{"formula": "Cs8Sn7PoI8O48", "sg": "P312", "xc": "r²SCANh", "calculated energy gap [eV]": 3.02}
{"formula": "palladium copper arsenide Pd3CuAs8", "sg": "R-3", "case": "compare: mixture", "xc": "LDA", "LDA-calculated energy gap [eV]": 0.00}
{"formula": "gallium telluride GaTe", "sg": "R3m", "xc": "DD-r²SCANH with spin-orbit coupling", "calculated energy gap [eV]": 1.35, "observed": "GaTe (C2/m): band gap 1.66 eV (298 K)"}
{"formula": "magnesium aluminum tin nitride MgAl2SnN4", "sg": "I-4", "case": "(110) surface", "xc": "r2SCAN", "surface energy per unit area [J m-2]": 3.07}
{"formula": "iridium vanadium oxide IrV3O9", "sg": "P-31c", "xc": "r2SCAN", "density ρ [g/cm^3]": 3.52, "signed distance to the hull of all other phases (positive above) [meV/atom]": 22, "cohesion energy [eV/atom]": 5.74}
{"formula": "Sc3AsSe3", "sg": "Pm-3m", "xc": "HSE06", "calculated energy gap [eV]": 0.21}
{"formula": "ZnAl2SiN4", "sg": "I-42m", "xc": "HSE06", "magnetic moment [Bohr magnetons per atom]": 0.00}
{"formula": "BiHgNb2Re2Ti2", "sg": "Cmcm", "xc": "r2SCAN", "atomic volume [Å³/atom]": 19.0}
{"formula": "holmium vanadium oxide HoVO4", "sg": "I41/amd", "xc": "r²SCAN+rVV10", "DOS effective mass of electrons m_de [mₑ]": 1.19, "density of states effective mass of holes m_dh [mₑ]": 6.06, "minimum CB to CB+1 separation ΔE_min around the CBM [eV]": 0.61, "lightest principal electron mass [mₑ]": 0.98, "maximum directional electron effective mass [mₑ]": 1.36, "splitting between the spin-up and spin-down conduction band minima [eV]": 0.00}
{"formula": "Ge7P6Zn3", "sg": "P-42m", "xc": "r2SCAN", "heat of formation [eV/atom]": -0.20}
{"formula": "Li7Zr4N7", "sg": "P3m1", "xc": "r2SCAN", "compression modulus [GPa]": 132}
{"formula": "BaKO6PoSc", "sg": "P4/nmm", "xc": "r2SCAN", "atomic volume [Å³/atom]": 14.2}
{"formula": "Sr3LaZnRuO8", "sg": "Amm2", "xc": "r2SCAN", "density ρ [g/cm^3]": 5.97, "signed distance to the hull of all other phases (positive above) [meV/atom]": -12, "cohesion energy [eV/atom]": 5.41}
{"formula": "Ni3CuGa6 intermetallic", "sg": "P3m1", "xc": "r2SCAN", "heat of formation [eV/atom]": -0.35}
{"formula": "Zn2Sb3I", "sg": "C2/c", "xc": "r²SCAN+rVV10", "shear modulus of elasticity [GPa]": 23, "tensile modulus [GPa]": 58}
{"formula": "Ba3V6O17(O2)", "sg": "P1", "xc": "r2SCAN", "heat of formation [eV/atom]": -2.70}
{"formula": "L12 Ir3Sc", "sg": "Pm-3m", "xc": "r2SCAN", "atomic volume [Å³/atom]": 15.0}
{"formula": "thallium lutetium tungsten oxide Tl3Lu3WO12", "sg": "R3", "case": "Va_O^× defect, O-rich", "xc": "r2SCAN", "E_form [eV]": 2.44}
{"formula": "kyanite (Al2SiO5)", "sg": "P-1", "case": "(001) surface", "xc": "band alignment in G0W0 (on r²SCAN's bands)", "remark": "about 0.7 eV less on a face of like energy", "E_vac − E_VBM (G0W0, lowest-energy surface) [eV]": 10.15, "G0W0 electron affinity of the most stable surface [eV]": 0.75}
{"formula": "ScZrPt2 intermetallic", "sg": "Fm-3m", "xc": "r2SCAN", "atomic volume [Å³/atom]": 18.2}
{"formula": "Ga3Al4SbAs6", "sg": "C2", "case": "(11-3) surface", "xc": "r2SCAN", "surface energy per unit area [J m-2]": 0.76}
{"formula": "P2S8Zn3 (210)", "sg": "P-4n2", "xc": "r2SCAN", "remark": "may be polar", "surface energy per unit area [J m-2]": 0.42}
{"formula": "CaHf4O9", "sg": "I-4", "case": "(211) surface", "xc": "r2SCAN", "remark": "may be polar", "surface energy per unit area [J m-2]": 1.42}
{"formula": "LiCu3 intermetallic", "sg": "P63/mmc", "xc": "r2SCAN", "compression modulus [GPa]": 106}